DFT results

crystal	space group	functional	result
Cr$_3$Se$_4$	Fd-3m, cubic	DFT-r2SCAN	V/N 21 Å³/atom
MgNiIr	Imma, orthorhombic	DFT-PBEsol	modulus of rigidity 78 GPa; modulus of elasticity 204 GPa
CaBePH	P4/nmm	a search for surface states (r2SCAN)	calculated band gap of the surface at the semilocal level 1.40 eV
Ba$_2$Sc$_2$(B$_2$O$_5$)(BO$_3$)$_2$	P-1, triclinic	PBE0	calculated minimum direct energy gap 7.07 eV; D$_{calc}$ 4.10 g cm⁻³; E$_{hull}$ (compound itself excluded from the hull) 5 meV per atom
NaGaGeO$_4$(10-11) slab	R3, rhombohedral	DFT-r2SCAN	E$_{surf}$ 1.1 J/m^2
Li$_3$Zn$_4$In$_2$AlS$_{10}$	P1, triclinic	r2SCAN+rVV10	D$_{calc}$ 3.48 g cm⁻³; E$_{hull}$ (compound itself excluded from the hull) 32 meV per atom; E$_{coh}$ 3.67 eV/atom
Sc4Te5Se	C2/m	r2SCAN+rVV10	heat of formation -1.4 eV/atom
KTeF$_5$	P4/nmm, tetragonal	DFT-r2SCAN	heat of formation -2.6 eV/atom
Y$_4$ON	P2$_1$/m, monoclinic	revTPSS	calculated VBM–CBM gap 0.0 eV
BaMg$_3$GeN$_4$	I4/m, tetragonal	DFT-r2SCAN	ε$_{elec}$ from r2SCAN 5.29
CuNiVO$_4$	Imma, orthorhombic	DFT-HSE06	calculated VBM–CBM gap 1.7 eV
KBe6I13	R-3	r2SCAN+rVV10	heat of formation -0.7 eV/atom